Computed values

DFT-PBEsol gives YTaO4 in I41/a (at 20 GPa) an electron effective mass of 1.87 mₑ.